Computed values

MnNi7Bi2As2 (I4/mmm) | r2SCAN | volume 15.8 A^3/atom
SrSn3O4 (P-62c) | r2SCAN | effective mass of electrons 0.62 mₑ
Ca5SnS6 (C2/m) | r2SCAN | modulus of rigidity (G) 38.9 GPa | Young's modulus E 96.3 GPa | Poisson's ratio ν 0.24 | D_calc 3.01 g/cm3 | bulk modulus 60.8 GPa | AU 0.46
C8H11N3O4Zn (P-1) | r2SCAN+rVV10 | hole effective mass along [111] 2.2 mₑ | effective hole mass 9° away from the [1−11] direction 42 mₑ
Ti4MnIr3 (I4/mmm) | r2SCAN | mean imaginary part of the interband dielectric function from 800 to 2500 nm 31
MgHfAu6 (C2/m) | r2SCAN | formation energy per atom -0.43 eV/atom
Sc2VC2 (C2/c) | r2SCAN | volume-normalized absorption cross section of a small nanosphere in water (400–700 nm) 13 μm²/μm³ | volume-normalized absorption cross section of a small nanosphere in water (700–1350 nm) 9.4 μm²/μm³
SeS (P212121) | r2SCAN + spin-orbit coupling | SOC-induced valence-band spin splitting 11 meV | SOC-induced conduction-band spin splitting 8 meV | spin-splitting coefficient α for conduction electrons 0.10 eV Å
La2GaTe (P4/mmm) | r2SCAN+rVV10 | resistivity–mean free path product along the worst axis 23.2 ×10⁻¹⁶ Ω m²
Y3PdPt8 (R3m) | r2SCAN | N(EF) with SOC 0.76 per eV per atom
KPdZrF7 (Pnna) | r2SCAN | per-atom electron population of the occupied F(2p) states 5.6 | F 2p-band center vs. VBM (occupied states) -3.56 eV
YbMg2Cu9 (P6_3/mmc) | r2SCAN | CIELAB lightness L* 87 | CIELAB red-green coordinate a* 4 | CIELAB b* (+ yellow, − blue) 8 | C*ab 8